First-principles data

[ωB97M-V//ωB97X-D3(BJ)] gaseous BH3(OH2), name: aquatrihydridoboron (remark: not checked against measurements; the ion is at best metastable): anion vertical detachment energy (the anion is in loosely held pieces) = 0.53 eV
[B2GP-PLYP-D3(BJ)//ωB97X-D3(BJ)] gaseous Co(acac), name: (acetylacetonato)cobalt (remark: not checked against measurements; not a one-electron transition, so may not be a spectrum's first strong band): anion vertical detachment energy = 0.22 eV
[r2SCAN-D4//ωB97X-D3(BJ)] gaseous MnI(CO), name: carbonyliodomanganese (remark: not checked against measurements; probably a little low, as the bonds to iodine come out too short): anion vertical detachment energy = 1.82 eV
[PBE0-D3(BJ)//ωB97X-D3(BJ)] gaseous RhBr3, name: rhodium tribromide (remark: not checked against measurements; a ground state's spin is unsure; not a one-electron transition, so may not be a spectrum's first strong band): anion vertical detachment energy = 4.40 eV
[CCSD(T)//ωB97X-D3(BJ)] gaseous InH3(PMe3), name: trihydrido(trimethylphosphine)indium (remark: not checked against measurements; the ion is at best metastable): anion vertical detachment energy (the anion is in loosely held pieces) = 1.42 eV
[ωB97M-V//ωB97X-D3(BJ)] gaseous c-Si5H10, name: cyclopentasilane (remark: not checked against measurements): anion vertical detachment energy = 0.56 eV
[r2SCAN-D4//ωB97X-D3(BJ)] gaseous Si(CH2SiMe3)F3, name: trifluoro(trimethylsilylmethyl)silane (remark: not checked against measurements; the ion is at best metastable): anion vertical detachment energy = 1.89 eV
[CCSD(T)//ωB97X-D3(BJ)] gaseous RuCl3Br, name: bromotrichlororuthenium (remark: not checked against measurements): anion vertical detachment energy = 4.72 eV
[r2SCAN-D4//ωB97X-D3(BJ)] gaseous CoCl2(NCMe), name: (acetonitrile)dichlorocobalt (remark: not checked against measurements; an electronic state is unsure): anion vertical detachment energy (the anion is in loosely held pieces) = 3.14 eV
[B2GP-PLYP-D3(BJ)//ωB97X-D3(BJ)] gaseous HfCl(NMe2)3, name: chlorotris(dimethylamido)hafnium (remark: not checked against measurements; the ion is at best metastable): anion vertical detachment energy = 0.84 eV
[CCSD(T)//ωB97X-D3(BJ)] gaseous ZrCl(OH), name: chloro(hydroxo)zirconium (remark: not checked against measurements): anion vertical detachment energy = 1.18 eV
[PBE0-D3(BJ)//ωB97X-D3(BJ)] gaseous NF2Br, name: bromodifluoroamine (remark: not checked against measurements; not a one-electron transition, so may not be a spectrum's first strong band): anion vertical detachment energy (the anion is in loosely held pieces) = 3.39 eV
[ωB97M-V//ωB97X-D3(BJ)] gaseous Rh(iPr-amd), name: (N,N'-diisopropylacetamidinato)rhodium (remark: not checked against measurements; a ground state's spin is unsure): anion vertical detachment energy = 0.44 eV
[B2GP-PLYP-D3(BJ)//ωB97X-D3(BJ)] gaseous Fe(dmbd), name: (2,3-dimethylbutadiene)iron (remark: not checked against measurements; a ground state's spin is unsure; spin-contaminated; the ion may have a lower form): anion vertical detachment energy = 0.99 eV
[ωB97M-V//ωB97X-D3(BJ)] gaseous Fe(PF3), name: (trifluorophosphine)iron (remark: not checked against measurements): anion vertical detachment energy = 1.31 eV
[ωB97M-V//ωB97X-D3(BJ)] gaseous CoCp(CO)(PH3), name: carbonyl(cyclopentadienyl)(phosphine)cobalt (remark: not checked against measurements; spin-contaminated): anion vertical detachment energy = 0.73 eV
[ωB97M-V//ωB97X-D3(BJ)] gaseous CH2FBr, name: bromofluoromethane (remark: not checked against measurements; spin-contaminated): anion vertical detachment energy (the anion is in loosely held pieces) = 3.54 eV
[PBE0-D3(BJ)//ωB97X-D3(BJ)] gaseous PtOBr, name: bromooxoplatinum (remark: not checked against measurements): anion vertical detachment energy = 3.66 eV
[ωB97M-V//ωB97X-D3(BJ)] gaseous ReCl, name: rhenium monochloride (remark: not checked against measurements): anion vertical detachment energy = 2.04 eV
[PBE0-D3(BJ)//ωB97X-D3(BJ)] gaseous SiF2Cl2, name: dichlorodifluorosilane (remark: not checked against measurements): anion vertical detachment energy = 2.88 eV
[r2SCAN-D4//ωB97X-D3(BJ)] gaseous WOS, name: oxosulfidotungsten (remark: not checked against measurements): anion vertical detachment energy = 2.59 eV
[ωB97M-V//ωB97X-D3(BJ)] gaseous TaMe2, name: dimethyltantalum (remark: not checked against measurements; a ground state's spin is unsure; spin-contaminated): anion vertical detachment energy = 0.56 eV
[PBE0-D3(BJ)//ωB97X-D3(BJ)] gaseous CF3CH=CHCF3, name: (E)-1,1,1,4,4,4-hexafluoro-2-butene (remark: not checked against measurements): anion vertical detachment energy = 1.36 eV
[B2GP-PLYP-D3(BJ)//ωB97X-D3(BJ)] gaseous Zr(SH)2, name: bis(sulfanyl)zirconium (remark: not checked against measurements): anion vertical detachment energy = 1.52 eV